Computed values

rhombohedral ReCsCl6 [R-3m, rhombohedral] (at 1 GPa) was studied in TASK, where its calculated VBM–CBM gap equals 0.0 eV.

monoclinic Ni2BC [P21/m, monoclinic] was studied in DFT-HSE06, where its calculated VBM–CBM gap equals 0.0 eV.

Within DFT-PBEsol, rhombohedral GaMn4Ge3 [R3, rhombohedral] (+3.6% biaxial strain in the (10-10) plane, other dimensions held) is found to have a calculated VBM–CBM gap of 0.0 eV.

monoclinic C6F4Cl2 [P21/c, monoclinic] was studied in HSE06+D3(BJ), where its calculated VBM–CBM gap equals 4.9 eV.